Calculated properties

formula, space group, system, functional, remark, result
regular aluminum–oxygen bond near the interface of Al2O3 on cation-terminated In0.5Ga0.5As(001), -, "1.3 Å into the amorphous Al2O3 from interface 1, the upper cation-terminated (001) face of In0.5Ga0.5As against Al2O3, total charge 0, reaction: among the atoms of Al-O + HCl, a step that breaks In-Cl, O-Al, Al-O and O-H and forms As-In, O-H, Al-O and Al-Cl", r2SCAN+rVV10, one path at one site in one model; an end point may not be fully relaxed; not checked against measurements, energy change from the isolated neutral site and gaseous HCl to the initial state -1.02 eV
rutile titanium dioxide, -, "Ir_{Ti}, charge +3, spin 1, about D2h symmetry, nucleus: O with 3 Ti at 1.94 to 2.00 Å, 4.56 Å from the atom with the most spin, mean of 8 alike", r2SCAN on HSE06 geometries, "the ground state is unsure; the sign means little, as η is near 1", ¹⁷O quadrupole coupling constant -1.15 MHz
bond-breaking step RhH(PF3)4* → Rh(PF3)4* + hydrogen adatom on rhodium (111) with a preadsorbed NH density of 5.7 nm⁻², -, 1.57 nm² surface supercell, optB88-vdW//rev-vdW-DF2, the same calculation in rev-vdW-DF2 missed its lab check on clean surfaces' barriers; any barrier to entering the layer is left out, transition-state energy relative to the gas-phase reactant -1.04 eV
"4H-SiC(11-20), clean before adsorbing 7.5 O nm⁻²", -, "removal of one surface atom as Si(g), surface unit cell of 1.07 nm²", HSE06//r2SCAN+rVV10, "not checked against measurements; a rebuilt layer, which a real surface needn't reach; an upper bound", "minimum removal energy over the sites sampled, any ligands coming from the surface 9.23 eV"
adsorbate-free GaN(10-10), -, "ordered monolayer of the phosphonic acid C6H7O3P (R-PO(OH)2 → RPO3H* + H*, R = phenyl, H* on a surface anion), 4.06 × 10¹⁴ molecules/cm², 2 per cell", rev-vdW-DF2, "this kind of calculation missed its lab check; such changes were mostly too negative; protons moved, so the layer isn't quite the equation's product", "ΔΦ (vacuum level shift, no band bending) -0.12 eV"
amorphous Ga-Zn mixed oxide with a molar Ga-to-Zn ratio of 5:1, -, "O atom (bonded to 2 Ga and 1 Zn at 1.82 to 2.07 Å), quenched structure 6, no defects", LAK on r2SCAN geometries, such values missed their lab check; a learned potential made the glass, NQCC C_Q for ¹⁷O -6.75 MHz
bare Al(111), -, "ordered monolayer of the phosphonic acid C4H11O3P (R-PO(OH)2 → RPO3* + H2, R = butyl)", BEEF-vdW on rev-vdW-DF2 geometries, "not checked against measurements; a thicker slab binds a little more weakly; a small difference, which magnifies errors", reaction energy per additional molecule as coverage goes from 3.63 to 4.15 nm⁻² (negative if favourable) -2.8 eV
bond-breaking step CH3OH* → CH3O* + hydrogen adatom on iridium (111) with a preadsorbed CH2CHCH2 density of 2.9 nm⁻², -, 1.03 nm² surface supercell, optB88-vdW//rev-vdW-DF2, the same calculation in rev-vdW-DF2 missed its lab check on clean surfaces' barriers, reaction barrier measured from the adsorbed reactant 0.60 eV; reverse reaction barrier with respect to separately adsorbed products 0.61 eV
amorphous ZrSiO4 network, -, "one triplet O2 molecule, at one cell's bottleneck, in a ring of 2 Zr, 3 Si and 5 O atoms, centred 1.89 Å from the nearest atom of the undisturbed glass, closest contact O to O 2.21 Å", r2SCAN+rVV10, a learned potential made the glass; the search can miss sites where the gas takes an electron or reacts, site-to-site jump distance across the barrier 2.5 Å; maximum net displacement of a glass atom in the jump over the barrier 0.8 Å; ΔE‡ for that one hop from the shallower to the deeper site (coarser settings) 0.09 eV; activation energy for that single hop out of the deeper well (coarser computational settings) 0.65 eV
amorphous form of Ga2O3, -, "O atom (bonded to 3 Ga; 1.64 Å from the defect) at an O vacancy (charge +2; the missing O was bonded to 3 Ga; nearest metals Ga at 1.6 Å, Ga at 2.1 Å, Ga at 2.2 Å, Ga at 3.1 Å and Ga at 3.3 Å)", LAK on r2SCAN geometries, such values missed their lab check; a learned potential made the glass; includes a lasting rearrangement of the glass, NQCC C_Q for ¹⁷O 4.07 MHz
amorphous In-Ga oxide (In:Ga = 1:5), -, "O atom (bonded to 3 Ga at 1.88 to 1.91 Å), defect-free, quenched sample 3", r2SCAN with semicore states, such values missed their lab check; a learned potential made the glass, NQCC C_Q for ¹⁷O 7.52 MHz
monoclinic zirconia, -, "Ti_{Zr}–N_{O}, energetically preferred configuration in each charge state", HSE, the supercell may bias an open shell's anisotropy; not checked against measurements, "minimum principal component of the elastic dipole tensor, charge state +2, Fermi level at the valence band maximum (positive for expansion) -7.1 eV; intermediate principal component of the defect elastic dipole in charge state +2, Fermi energy at the valence-band maximum, positive for a defect that expands the host -5.3 eV; highest principal component of the elastic dipole tensor, P_max (charge state +2, Fermi level at the valence band maximum, positive for expansion of the host) 1.6 eV"
α-cristobalite SiO2(101) with a single-silanol surface concentration of 4.9 × 10¹⁴ cm⁻², -, "reaction O-InMe2* + N2O → O-InMe(OMe)* + N2 (oxidant's insertion; following O-H* + InMe3 → O-InMe2* + CH4; the grafted In is bonded to one O and one OH of the surface), 1.63 nm² surface cell", r2SCAN+rVV10, -, TS bond length of the new In-O bond 2.19 Å; TS bond length of the new C-O bond 2.28 Å; saddle-point distance R(In···C) of the bond broken in the reaction 2.33 Å; saddle-point distance R(O···N) of the bond broken in the reaction 1.56 Å; lower bound for the imaginary frequency ν‡ at the saddle point 715 cm^-1
N2H4 adsorbed on Ru(10-15) in the presence of 1.8 preadsorbed ethylbenzene molecules per nm², -, "1.69 nm² cell, PhEt: ethylbenzene", RPBE//rev-vdW-DF2, the same calculation in rev-vdW-DF2 missed its lab check on clean surfaces; the clean surface's cell may differ in width, change in E_ads with respect to the pristine surface (positive = less strongly bound) 0.49 eV
interstitial O near the interface of amorphous HfO2 on amorphous Al2O3, -, "0.9 Å into the amorphous Al2O3 from interface 2, bonded to 2 O at charge +2, bonded to 2 Al + 2 Hf at charge -2", HSE, one site in one model; the defect moves or rebonds away from this site, "total spin magnetization in charge state -1 1 Bohr magnetons; nearest-neighbor distance of the O atom, to Al, charge state -1 1.754 Å; net atomic charge on the O atom from IAO population analysis, charge state -1 -0.83 e; largest Hirshfeld-projected spin on any one atom, an O atom, charge state -1 0.51 Bohr magnetons"
amorphous In-Zn mixed oxide with a molar In-to-Zn ratio of 1:2, -, "Zn atom (bonded to 4 O; 2.11 Å from the defect) at an O vacancy (charge 0; the missing O was bonded to 2 In and 2 Zn; nearest metals Zn at 2.1 Å, Zn at 2.2 Å, In at 2.3 Å, In at 2.6 Å and Zn at 3.3 Å)", HSE06 on r2SCAN geometries, "such values missed their lab check; a learned potential made the glass; the sign means little, as η is near 1", ⁶⁷Zn quadrupolar coupling constant C_Q -24.8 MHz
non-crystalline In–Ga–Zn oxide with [In]:[Ga]:[Zn] = 1:1:2, -, "Zn atom (neighbours O at 1.92, 1.95, 2.02 and 2.17 Å; nearest metal Ga at 2.75 Å; 2.46 Å from the defect) at interstitial H (charge +1; as a hydroxyl; nearest metals Zn at 2.5 Å, Zn at 2.5 Å, In at 2.7 Å, In at 2.7 Å and In at 2.7 Å)", r²SCAN, "not checked against measurements; a learned potential made the glass; includes a lasting rearrangement of the glass; without the cell's charged background, about 0.2 eV higher per unit of positive charge; with the core hole its sign may differ", initial-state Zn 1s core-level shift (CLS) from the mean Zn binding energy in the defect-free film -0.10 eV; initial-state ΔBE(Zn 1s) vs. the same atom without the defect 0.61 eV
clean Mo(110), -, "C atom (bonded to 2 F, and to 3 Mo of the surface) of intact adsorbed CF2, adsorbed at a surface density of 0.89 × 10¹⁴ per cm²", r2SCAN ΔSCF on r2SCAN+rVV10 geometries, "its lab check passed, but had no case like this; at best metastable, as a reacted form is lower", "C 1s BE (vs. EF, one-point calibration to experiment) 286.61 eV"
"a 2-atom Nb cluster on a free monolayer of MoS2, with one top S in 16 missing", -, "lowest form found, unreacted with the surface", GGA-PBEsol, the same calculation in r2SCAN+rVV10 missed its lab check; each separated part has a vacancy of its own; rests on an intact structure that is metastable against reacting with the surface; the flat form isn't level, Eb/n relative to isolated adatoms (positive = attractive) -0.22 eV; energy required to detach a single atom from the cluster onto the bare surface as an isolated adatom -0.44 eV
(111)-oriented TiN with one NH on every N site of the next growth layer, -, "C atom (bonded to 3 H and C; one of 3 alike) of intact adsorbed AlEt3, adsorbed at a surface density of 1.08 × 10¹⁴ per cm²", RPBE ΔSCF on r2SCAN+rVV10 geometries, "its lab check passed, but had no case like this; an idealized termination; the hole is probably overscreened in this small cell", "C 1s BE (vs. EF, one-point calibration to experiment) 285.04 eV"
3-atom zinc cluster supported on the bare (10-10) surface of wurtzite ZnO, -, "putative global minimum, unreacted with the surface", rev-vdW-DF2, the same calculation in r2SCAN+rVV10 missed its lab check; a cluster changed between flat and heaped in this method; the flat form isn't level, Eb/n relative to isolated adatoms (positive = attractive) -0.07 eV; excess energy per atom relative to the bulk metal 0.39 eV; energy released per atom on forming the adsorbed cluster from free gas-phase atoms (positive if exothermic) 0.72 eV
"hydroxylated monoclinic HfO2(001), with 7.6 bridging OH per nm²", -, "band of the O-H stretch of hydrogen-bonded OH bonded to two Hf (the lower in wavenumber of 2 such; one mode per cell) at the reacting site after the step O-H* + O-HfCl3* → (O)2HfCl2* + HCl (earlier: HfCl4 binds at O-H and loses Cl as HCl; one surface proton had also moved), 1.1 nm² cell", GGA-PBEsol, not checked against measurements; the product may have lower forms, IIR per cell (E ⊥ surface) 2.1 km/mol
"Ge dangling bond with mixed back-bonding (two Si, one Ge) near SiO2-covered relaxed Si0.5Ge0.5(001)", -, "0.9 Å into the Si0.5Ge0.5 from interface 1, total charge 0, reaction: Ge-H + HF → Ge-F + H2", r2SCAN+rVV10, one path at one site in one model; not checked against measurements, reactant-state energy measured from the neutral passivated site and a gas-phase HF molecule at infinite separation -0.39 eV; E(TS) w.r.t. isolated passivated site (q = 0) + gas-phase HF 1.39 eV; final-state energy relative to the isolated neutral passivated site and gas-phase HF 0.48 eV; ΔE_rxn (separated reactants → separated products) -0.43 eV
amorphous In-Zn mixed oxide with a molar In-to-Zn ratio of 1:1, -, "O atom (neighbours Zn at 1.91 Å (which has 4 O), Zn at 1.91 Å (4 O), In at 2.11 Å (5 O); 3.05 Å from the defect) at interstitial H (charge -1; as H on metal; nearest metals Zn at 1.6 Å, Zn at 1.7 Å, In at 3.3 Å, Zn at 3.5 Å and In at 3.6 Å)", r²SCAN, "not checked against measurements; a learned potential made the glass; usually not the lowest form at this charge; without the cell's charged background, about 0.2 eV higher per unit of positive charge; with the core hole its sign may differ", initial-state O 1s core-level shift (CLS) from the mean O binding energy in the defect-free film -0.40 eV; initial-state ΔBE(O 1s) vs. the same atom without the defect -0.46 eV
cubic cadmium telluride, -, "Cu_{Cd}, total spin moment of 1 μB in the 0 charge state and 0 μB in the -1 charge state", HISS + one-dimensional multiphonon theory with HSE06 coupling, "from an extrapolated curve; near or past the s-wave limit, so it only shows fast capture; such values missed their lab check badly, and real capture can be far faster", "direct non-radiative multiphonon capture cross-section for holes at room temperature, defect initially in charge state -1 2.8e-13 cm²"
amorphous Zr2Al2O7 network, -, "one N2 molecule, most favorable site in one cell, center to nearest glass atom 1.81 Å before insertion, shortest contact after insertion 2.40 Å for N–O", r2SCAN on r2SCAN+rVV10 geometries, "not checked against measurements; a learned potential made the glass; bonds of the glass change; for the intact gas, which may also react with the glass", "incorporation energy E_inc (free-gas reference, negative means bound) 1.30 eV"
hafnium nitride, Fm-3m, "bound Br–vacancy pair, with the vacancy on the Hf site,", r2SCAN+rVV10 on rescaled r2SCAN geometries, "not checked against measurements; the small cell strains the interstitial, raising its energy", log₁₀(N_vac/N_host) for a trapped Br fraction of 0.5 at T = 100 °C -71.6; log₁₀(N_vac/N_host) for a trapped Br fraction of 0.5 at T = 400 °C -39.9; log₁₀(N_vac/N_host) for a trapped Br fraction of 0.5 at T = 800 °C -25.2
wurtzite aluminum nitride, P63mc, "S_{N}, charge 0, spin 1/2, about Cs symmetry, nucleus: Al with 4 N at 1.86 to 1.90 Å, 4.99 Å from the atom with the most spin, mean of 2 alike", HSE, -, net unpaired spin inside the atomic Voronoi polyhedron 0.011 electrons; PAW-sphere s spin population of the atom 0.004 electrons; Np↑ − Np↓ in the atom's PAW sphere 0.003 electrons; Nd↑ − Nd↓ in the atom's PAW sphere 0.001 electrons
"thermal ALD of tungsten on W(110) with W(C6H6)2 as the precursor and 1,3-cyclohexadiene as the co-reactant", -, "doses: 10 Pa for 2 s then 100 Pa for 10 s, with 5 s purges, chd: 1,3-cyclohexadiene", a mean-field microkinetic model on optB88-vdW//rev-vdW-DF2 (worse than guessing on published processes), "this model missed its lab check; the model has no sink for the precursor's carbon, so any that stays limits growth; no growth of W, with solid C favoured; that may be false, as this functional puts deposition too far uphill", net W loading per cycle at T = 200 °C 0.00 atoms/nm²; net W loading per cycle at T = 300 °C 0.00 atoms/nm²; net W loading per cycle at T = 400 °C 0.00 atoms/nm²
non-crystalline In–Ga–Zn oxide with [In]:[Ga]:[Zn] = 3:1:1, -, "O atom (bonded to 3 In and 1 Zn; 3.61 Å from the defect) at an O vacancy (charge +2; the missing O was bonded to 2 In, 1 Ga and 1 Zn; nearest metals Zn at 2.3 Å, In at 2.5 Å, In at 2.7 Å, Ga at 2.9 Å and In at 3.1 Å)", HSE06 on r2SCAN geometries, such values missed their lab check; a learned potential made the glass, NQCC C_Q for ¹⁷O 2.29 MHz
diamond-cubic germanium, Fd-3m, "P_{Ge}–P_{Ge}, total spin moment of 0 μB in the +2 charge state and 1 μB in the +1 charge state", HSE, the pair isn't bound at some charges, (2+/+) level relative to the valence band maximum 0.22 eV; (2+/+) level's depth below the conduction band minimum 0.57 eV
Si(110) surface with all other sites capped by H, -, "band of the Si-H stretch of SiH bonded to Ge and two Si (one mode per cell) at the reacting site after the step SiH3CH3(g) → SiH2CH3* + H* (at two bonded surface atoms (bare Ge and bare Ge)), 1.3 nm² supercell", r2SCAN+rVV10, the product may have lower forms, average length of the bonds undergoing the stretching vibration 1.495 Å; Cartesian interatomic force constant along the bond 15.8 eV/Å²